Computed values

HSE06 predicts that La_Hf–W_Hf in hafnium zirconium oxide HfZrO4 (Pc) (polar orthorhombic phase, Hf and Zr in alternate (001) planes, charge -1, spin 1, about C1 symmetry, nucleus: W with 7 O at 2.02 to 2.19 Å, part of the defect and with the most spin) has a N↑ − N↓ in the atom's Voronoi cell of 1.515 electrons, a s-projected spin magnetization within the atom's PAW sphere of 0.070 electrons, a p-projected spin magnetization within the atom's PAW sphere of 0.005 electrons, an integrated d spin density inside the atomic PAW sphere of 1.448 electrons and a Nf↑ − Nf↓ in the atom's PAW sphere of 0.001 electrons.
PBEsol on HSE06 geometries predicts that La_Hf–Ta_Hf in polar orthorhombic HfO2 (Pca21) (charge -3, spin 1/2, about C1 symmetry, nucleus: Hf with 7 O at 2.07 to 2.50 Å, 3.05 Å from the atom with the most spin) (remark: the electron may be partly the host's own) has a N↑ − N↓ in the atom's Voronoi cell of 0.120 electrons.
DD-PBE0 on HSE06 geometries predicts that Se_Si–Cl_i in c-Si (charge 0, spin 1/2, about Cs symmetry, nucleus: Si with 3 Si at 2.34 to 2.35 Å and 1 Se at 2.41 Å, 4.15 Å from the atom with the most spin) (remark: probably depends on the cell's size; sensitive to the k-mesh) has a N↑ − N↓ in the atom's Voronoi cell of 0.053 electrons.
DD-PBE0 on HSE06 geometries gives B on Si's site next to a vacancy of O in HfSiO4 (I41/amd) (charge 0, spin 1/2, about Cs symmetry, nucleus: Hf with 8 O at 2.12 to 2.29 Å, 6.58 Å from the atom with the most spin) a N↑ − N↓ in the atom's Voronoi cell of 0.003 electrons.
PBEsol on HSE06 geometries gives N on O's site next to Si on La's site in hexagonal La2O3 (P-3m1) (charge -1, spin 1/2, on the O site with 4 La at a mean 2.39 Å, about C1 symmetry, nucleus: Si with 3 O at 1.67 to 1.71 Å, 1 N at 1.70 Å and 1 La at 3.16 Å, part of the defect, 3.92 Å from the atom with the most spin) (remark: this charge is never the stable one; the cell is far too small for this state) a N↑ − N↓ in the atom's Voronoi cell of 0.004 electrons.
DD-PBE0 on HSE06 geometries predicts that Re_Si in beta-Si3N4 (P63/m) (charge 0, spin 1/2, about Cs symmetry, nucleus: Si with 4 N at 1.72 to 1.73 Å, 5.28 Å from the atom with the most spin, mean of 2 alike) has a N↑ − N↓ in the atom's Voronoi cell of 0.001 electrons.
HSE06 gives W_Si in 3C-SiC (3C polytype, charge 0, spin 1, about Td symmetry, nucleus: Si with 4 C at 1.87 to 1.89 Å, 3.12 Å from the atom with the most spin, mean of 12 alike) a N↑ − N↓ in the atom's Voronoi cell of 0.022 electrons, a s-projected spin magnetization within the atom's PAW sphere of 0.006 electrons, a p-projected spin magnetization within the atom's PAW sphere of 0.009 electrons and an integrated d spin density inside the atomic PAW sphere of 0.001 electrons.
DD-PBE0 on HSE06 geometries gives Ag_Zn–V_Zn in wurtzite ZnO (P63mc) (charge +1, spin 1, about C1 symmetry, nucleus: Ag with 4 O at 1.89 to 2.25 Å, part of the defect, 4.67 Å from the atom with the most spin) (remark: the ground state is unsure) a N↑ − N↓ in the atom's Voronoi cell of 0.006 electrons.
r2SCAN on HSE06 geometries predicts that Al_C–Be_C in C (Fd-3m) (charge 0, spin 1/2, about Cs symmetry, nucleus: C with 3 C at 1.50 to 1.53 Å and 1 Al at 1.87 Å, 2.78 Å from the atom with the most spin, mean of 2 alike) has a N↑ − N↓ in the atom's Voronoi cell of 0.071 electrons.
PBEsol on HSE06 geometries gives Cr_Si in sinoite (Si2N2O) (charge -2, spin 2, about C1 symmetry, nucleus: Cr with 1 O at 1.90 Å and 3 N at 1.97 to 2.10 Å, part of the defect and with the most spin) a N↑ − N↓ in the atom's Voronoi cell of 3.475 electrons.
DD-PBE0 on HSE06 geometries gives Ti_Y in C-type Y2O3 (charge 0, spin 1/2, on the Y site with 6 O at a mean 2.28 Å, about S6 symmetry, nucleus: Y with 6 O at 2.25 to 2.32 Å, 3.46 Å from the atom with the most spin, mean of 6 alike) a N↑ − N↓ in the atom's Voronoi cell of 0.001 electrons.
r2SCAN on HSE06 geometries predicts that P_Si–Y_Zr in zircon-type ZrSiO4 (charge +1, spin 1/2, about Cs symmetry, nucleus: Si with 4 O at 1.59 to 1.69 Å, 1.69 Å from the atom with the most spin) has a N↑ − N↓ in the atom's Voronoi cell of -0.013 electrons.
DD-PBE0 on HSE06 geometries gives B on Mg's site next to Ti on Mg's site in MgO (Fm-3m) (charge 0, spin 3/2, about C1 symmetry, nucleus: Ti with 6 O at 2.08 to 2.26 Å, part of the defect and with the most spin) (remark: a state with opposed spins is lower; the ground state is unsure) a N↑ − N↓ in the atom's Voronoi cell of 1.690 electrons.
HSE06 gives Ca_Ga–Mn_Ga in wurtzite GaN (P63mc) (charge 0, spin 3/2, about Cs symmetry, nucleus: Mn with 4 N at 1.77 to 1.93 Å, part of the defect and with the most spin) a N↑ − N↓ in the atom's Voronoi cell of 3.028 electrons, a s-projected spin magnetization within the atom's PAW sphere of 0.020 electrons, a p-projected spin magnetization within the atom's PAW sphere of 0.029 electrons and an integrated d spin density inside the atomic PAW sphere of 2.926 electrons.
HSE06 predicts that As_Ga–Ga_As in zinc-blende GaAs (charge -1, spin 1/2, about C3v symmetry, nucleus: Ga with 3 Ga at 2.39 Å and 1 As at 2.49 Å, part of the defect, 4.03 Å from the atom with the most spin) (remark: this charge is never the stable one) has a N↑ − N↓ in the atom's Voronoi cell of 0.033 electrons, a s-projected spin magnetization within the atom's PAW sphere of -0.001 electrons, a p-projected spin magnetization within the atom's PAW sphere of 0.024 electrons and an integrated d spin density inside the atomic PAW sphere of -0.001 electrons.
HSE06 predicts that Cu_Ge in diamond-cubic Ge (at the measured lattice, charge 0, spin 1/2, about Cs symmetry, nucleus: Ge with 4 Ge at 2.45 to 2.48 Å, 3.95 Å from the atom with the most spin, mean of 2 alike) (remark: probably depends on the cell's size; sensitive to the k-mesh) has a N↑ − N↓ in the atom's Voronoi cell of 0.016 electrons, a s-projected spin magnetization within the atom's PAW sphere of 0.001 electrons and a p-projected spin magnetization within the atom's PAW sphere of 0.009 electrons.
r2SCAN on HSE06 geometries predicts that Cl on O's site next to Ta on Zr's site in monoclinic ZrO2 (P21/c) (charge -1, spin 1/2, on the O site with 3 Zr at a mean 2.09 Å, about C1 symmetry, nucleus: O with 2 Zr at 2.06 to 2.13 Å and 1 Ta at 2.09 Å, 2.09 Å from the atom with the most spin) (remark: this charge is never the stable one) has a N↑ − N↓ in the atom's Voronoi cell of 0.024 electrons.
HSE06 gives Mg_Al–Si_Al in α-Al2O3 (R-3c) (charge -1, spin 1/2, about C1 symmetry, nucleus: Si with 3 O at 1.69 to 1.74 Å, part of the defect and with the most spin) (remark: this charge is never the stable one) a N↑ − N↓ in the atom's Voronoi cell of 0.516 electrons, a s-projected spin magnetization within the atom's PAW sphere of 0.254 electrons, a p-projected spin magnetization within the atom's PAW sphere of 0.141 electrons and an integrated d spin density inside the atomic PAW sphere of 0.007 electrons.
PBEsol on HSE06 geometries predicts that Zn on Ga's site next to Zr on Ga's site in β-Ga2O3 (C2/m) (charge +1, spin 1/2, on the Ga site with 4 O at a mean 1.84 Å and the Ga site with 6 O at a mean 2.00 Å, about C1 symmetry, nucleus: Ga with 6 O at 1.92 to 2.06 Å, 2.02 Å from the atom with the most spin) has a N↑ − N↓ in the atom's Voronoi cell of -0.004 electrons.
HSE06 predicts that Fe_Si in zinc-blende SiGe (F-43m) (an ordered alloy, charge -2, spin 2, about Td symmetry, nucleus: Ge with 3 Si at 2.38 to 2.39 Å and 1 Fe at 2.43 Å, 2.43 Å from the atom with the most spin, mean of 4 alike) has a N↑ − N↓ in the atom's Voronoi cell of 0.097 electrons, a s-projected spin magnetization within the atom's PAW sphere of 0.008 electrons, a p-projected spin magnetization within the atom's PAW sphere of 0.027 electrons and an integrated d spin density inside the atomic PAW sphere of 0.006 electrons.
HSE06 predicts that Zr_Si–Zr_Si in α-quartz SiO2 (charge +1, spin 1/2, about C1 symmetry, nucleus: Zr with 4 O at 1.91 to 2.10 Å, part of the defect, 2.1 Å from the atom with the most spin) has a N↑ − N↓ in the atom's Voronoi cell of -0.004 electrons, a s-projected spin magnetization within the atom's PAW sphere of -0.002 electrons, a p-projected spin magnetization within the atom's PAW sphere of 0.002 electrons, an integrated d spin density inside the atomic PAW sphere of -0.009 electrons and a Nf↑ − Nf↓ in the atom's PAW sphere of 0.001 electrons.
PBEsol on HSE06 geometries gives N_P–H_i in zinc-blende GaP (charge 0, spin 1/2, about C3v symmetry, nucleus: P with 4 Ga at 2.33 to 2.36 Å, 2.33 Å from the atom with the most spin, mean of 3 alike) a N↑ − N↓ in the atom's Voronoi cell of 0.049 electrons.
PBEsol on HSE06 geometries gives Zr on Al's site next to Zr on Al's site in wurtzite AlN (P63mc) (charge -1, spin 1/2, about Cs symmetry, nucleus: Zr with 5 N at 2.10 to 2.79 Å, part of the defect, 2.79 Å from the atom with the most spin) a N↑ − N↓ in the atom's Voronoi cell of 0.192 electrons.